DFT results

## bare, unpassivated (001) surface of the monoclinic polymorph of HfO2, surface Hf atom (bonded to 4 O and 2 H; 0.8 Å below the adsorbate-free surface's top heavy atom) beside reacted Si2H6 (split into H5Si2 (on Hf and O) and H (on Hf)), θ = 0.95 nm⁻²
r2SCAN ΔSCF on r2SCAN+rVV10 geometries results
remark: its lab check passed, but had no case like this; the surface is metastable, as it has a lower form; other products may be lower; less sure for a transition metal in a compound
ΔEB(Hf 4f7/2) relative to the substrate line: -0.18 eV
initial-state component of the Hf 4f7/2 binding energy shift with respect to the substrate line: -0.24 eV
Hf 4f7/2 final-state shift vs. the substrate line: 0.06 eV